Calculated properties

SCAN gives TaNbVC2N (Pm, no. 6) (remark: doubtful: it includes the strain energy of another functional's geometry) an enthalpy of mixing ΔH_mix from the P-6 end members TaNbVN3 and TaNbVC3 of -10.58 meV per atom.